Computed values

Q: What does AFQMC on cohesion (against r2SCAN) give for ZnSr2TeO6 (I4/m)?
A: The AFQMC correction to the cohesive energy is -0.04 eV per atom.

Task: estimate the AFQMC on cohesion (against r2SCAN) result for In2S3 (R-3c).
Answer: AFQMC correction to the cohesive energy 0.11 eV per atom

Q: What does AFQMC on cohesion (against r2SCAN) give for chalcopyrite AlCuS2?
A: The AFQMC correction to the cohesive energy is 0.02 eV per atom.

Q: What does AFQMC on cohesion (against r2SCAN) give for magnesium cadmium zinc selenide (MgCdZn2Se4) (I-42m)?
A: The AFQMC correction to the cohesive energy is 0.02 eV per atom.